Calculated properties

compound, symmetry, system, functional, remark, result
CuAgIn4Sb2Se4, No. 21, -, DFT (LDA), doubtful: it includes the strain energy of another functional's geometry, formation energy -0.2 eV per atom
Hf3TaNb3C7, No. 8, "neutral C vacancy (site 5 of 7), 42-atom simulation cell, with respect to the elemental phases", DFT-r2SCAN, -, defect formation enthalpy ΔHf 0.8 eV
Ti2NbPd8(001), No. 12, 12.0 Å thick, DFT-HSE06, doubtful: it includes the strain energy of another functional's geometry, γ_surf 1.8 J m⁻²
BaCa2RuFe2O9, No. 156, -, DFT-r2SCAN, -, formation energy -2.1 eV per atom
TiMo2Al8, No. 8, "neutral Mo vacancy (next to 11 Al and 1 Ti), 33 atoms/cell", sX-LDA, -, electronic DOS in a window of about ±0.4 eV centered on the Fermi energy 0.343 states/eV per atom
La2BiS, No. 166, -, DFT-PBEsol, -, mean atomic volume 30 Å³/atom
Pb7STe6, No. 12, "Sn substituting for Pb (site 4 of 4), 1-in-21 replacement", DFT-r2SCAN, -, unit-cell edge length a 7.893 Å; lattice constant b 4.559 Å; c 26.16 Å; average distance from the dopant site to its 6 nearest neighbors 3.199 Å; relative change in volume per atom -0.379 %
tetragonal perovskite PbTiO3, -, "Sb substituting for Pb, 1-in-8 replacement", DFT-HSE06, doubtful: it includes the strain energy of another functional's geometry, substitution energy 1.7 eV